Calculated properties

| compound | system | method | remark | net growth per cycle (GPC) of Mo at 400 °C [atoms/nm²] |
|---|---|---|---|---|
| Mo((CH₃)₃CN)2(N(CH₃)₂)2/HCOOH thermal ALD process for Mo on Mo(321) | doses: 10 Pa for 2 s then 100 Pa for 10 s, with 5 s purges | a mean-field microkinetic model on r²SCAN+rVV10//rev-vdW-DF2 (worse than guessing on published processes) | this model missed its lab check; every site acts as a step edge in the model; the model has no sink for the precursor's carbon, so any that stays limits growth; saturation is unsure, as dense layers rebuild the surface; self-limited growth | 0.96 |